{"formula": "V2O5", "sg": "P4/nmm", "expt.": "V2O5 (Pmmn): formation enthalpy -373 kcal/mol, or -2.31 eV/atom (298 K)", "xc": "r2SCAN+rVV10", "ΔHf [eV per atom]": -2.50}
{"formula": "Na3SrAu", "sg": "Cmcm, orthorhombic", "xc": "r2SCAN+rVV10", "ΔHf [eV per atom]": -0.28}
{"formula": "Tc2PH", "sg": "P63/mmc, hexagonal", "xc": "r2SCAN", "ΔHf [eV per atom]": -0.30}
{"formula": "HfGeTe", "sg": "P4/nmm, tetragonal", "xc": "r2SCAN+D4", "ΔHf [eV per atom]": -0.77}
{"formula": "Pt2GaAl2", "sg": "P-3m1, trigonal", "xc": "r2SCAN", "ΔHf [eV per atom]": -0.94}
{"formula": "Ti(SeO3)2", "sg": "P-3, trigonal", "xc": "r2SCAN+D4", "ΔHf [eV per atom]": -1.63}
{"formula": "Rb4InP2I", "sg": "R-3m", "xc": "r2SCAN+rVV10", "ΔHf [eV per atom]": -0.71}
{"formula": "CsPt2Se3", "sg": "R-3m, rhombohedral", "xc": "r2SCAN+rVV10", "ΔHf [eV per atom]": -0.76}
{"formula": "Zr2Te3Cl8", "sg": "C2, monoclinic", "xc": "HSE06+D3", "ΔHf [eV per atom]": -1.48}
{"formula": "CHAsO", "sg": "P3m1", "xc": "optB86b-vdW", "ΔHf [eV per atom]": -0.09}
{"formula": "CrSnO2F", "sg": "P4mm, tetragonal", "xc": "r2SCAN+rVV10", "ΔHf [eV per atom]": -2.10}
{"formula": "In3AsSe3", "sg": "Amm2, orthorhombic", "xc": "r2SCANh", "ΔHf [eV per atom]": -0.63}
{"formula": "YSnGe", "sg": "Cmcm, orthorhombic", "xc": "r2SCAN", "ΔHf [eV per atom]": -0.68}
{"formula": "Li3Pd2Pt", "sg": "R-3c, rhombohedral", "xc": "r2SCAN", "ΔHf [eV per atom]": -0.49}
{"formula": "Li3Ge", "sg": "R3m, rhombohedral", "xc": "r2SCAN", "ΔHf [eV per atom]": -0.36}
{"formula": "CaCu2O2", "sg": "I41/amd, tetragonal", "xc": "r2SCAN", "ΔHf [eV per atom]": -1.54}
{"formula": "tetragonal TlSe", "sg": "I4/mcm", "expt.": "formation enthalpy -14.65 kcal/mol (298 K)", "xc": "r2SCAN+rVV10", "ΔHf [eV per atom]": -0.37}
{"formula": "Ir2BeSi", "sg": "Fm-3m, cubic", "xc": "r2SCAN", "ΔHf [eV per atom]": -0.69}
{"formula": "Th2PtH4", "sg": "I4/mcm, tetragonal", "xc": "r2SCAN", "ΔHf [eV per atom]": -0.69}
{"formula": "Ni2HfSb", "sg": "P63/mmc", "xc": "r2SCAN", "ΔHf [eV per atom]": -0.54}
{"formula": "LiYZn4", "sg": "Cmmm", "xc": "PBEsol", "ΔHf [eV per atom]": -0.29}
{"formula": "Ag2HgAs2", "sg": "Cmcm", "xc": "r2SCAN+rVV10", "ΔHf [eV per atom]": 0.11}
{"formula": "Ti2W5Tc", "sg": "P4/mmm", "xc": "r2SCAN", "ΔHf [eV per atom]": -0.17}
{"formula": "lithium rubidium molybdate", "sg": "P3, trigonal", "xc": "r2SCAN+U", "ΔHf [eV per atom]": -2.17}